PBEsol run on FeRuBi2O6 in R3 finished: density of electronic states g(E) within roughly 0.2 eV on either side of the Fermi level = 0.645 states/eV per atom, spin polarisation near the Fermi level = -6.21 %, largest single-site spin moment (m_max) = 3.628 μB
PBE run on Mo6W in Fmmm, biaxially strained by +0.75% in the (001) plane finished: density of electronic states g(E) within roughly 0.2 eV on either side of the Fermi level = 0.559 states/eV per atom
optB88-vdW run on rutile-type iridium dioxide, -3% [110] uniaxial strain finished: density of electronic states g(E) within roughly 0.2 eV on either side of the Fermi level = 0.489 states/eV per atom, ΔE vs. the undeformed cell = 14.77 meV per atom, uniaxial stress (tension positive) = -14.93 GPa
PBEsol run on Hf2TiNbN4 in Pmmm finished: density of electronic states g(E) within roughly 0.2 eV on either side of the Fermi level = 0.383 states/eV per atom
PBEsol run on alpha-tungsten monoboride in I41/amd, -4.5% [001] uniaxial strain finished: density of electronic states g(E) within roughly 0.2 eV on either side of the Fermi level = 0.302 states/eV per atom, ΔE vs. the undeformed cell = 36.44 meV per atom, uniaxial stress (tension positive) = -26.13 GPa
RPBE run on Ni5CuFe2 in Pmmm finished: density of electronic states g(E) within roughly 0.2 eV on either side of the Fermi level = 0.724 states/eV per atom, spin polarisation near the Fermi level = -51.82 %, largest single-site spin moment (m_max) = 2.948 μB
PBEsol run on Al2CuAgNi2 in Amm2, using the Ni2AgCuIn2 cell parameters finished: density of electronic states g(E) within roughly 0.2 eV on either side of the Fermi level = 0.420 states/eV per atom
AM05 run on B2 ZnAu in Pm-3m, biaxially strained by +2% in the (001) plane finished: density of electronic states g(E) within roughly 0.2 eV on either side of the Fermi level = 0.230 states/eV per atom, mean Fermi velocity ⟨v_F⟩ = 14.87 10⁵ m/s, mean in-plane stress σ_∥ (positive = tensile) = 1.238 GPa
r2SCAN run on NbTa2TiC4 in P2/m, biaxially strained by -0.75% in the (001) plane finished: density of electronic states g(E) within roughly 0.2 eV on either side of the Fermi level = 0.320 states/eV per atom, ΔE vs. the undeformed cell = 2.481 meV per atom, mean in-plane stress σ_∥ (positive = tensile) = -4.842 GPa
LDA run on BaSrNbZrO6 in Pmmm finished: density of electronic states g(E) within roughly 0.2 eV on either side of the Fermi level = 0.239 states/eV per atom
LDA run on tetragonal tungsten disilicide, biaxially strained by -1.5% in the (001) plane finished: density of electronic states g(E) within roughly 0.2 eV on either side of the Fermi level = 0.094 states/eV per atom
PBE run on KCaWNbO6 in F-43m, at 5 GPa finished: density of electronic states g(E) within roughly 0.2 eV on either side of the Fermi level = 0.235 states/eV per atom
PBEsol run on Fe2HfC in Fm-3m (remark: doubtful) finished: density of electronic states g(E) within roughly 0.2 eV on either side of the Fermi level = 0.087 states/eV per atom
PBE run on NbTa2Si6 in C222, biaxially strained by +0.8% in the (001) plane finished: density of electronic states g(E) within roughly 0.2 eV on either side of the Fermi level = 0.362 states/eV per atom, ΔE vs. the undeformed cell = 2.241 meV per atom, mean in-plane stress σ_∥ (positive = tensile) = 3.130 GPa
rSCAN run on β1-trinickel silicide (remark: doubtful) finished: density of electronic states g(E) within roughly 0.2 eV on either side of the Fermi level = 0.479 states/eV per atom
WC run on CdCsSb in P4/nmm finished: density of electronic states g(E) within roughly 0.2 eV on either side of the Fermi level = 0.103 states/eV per atom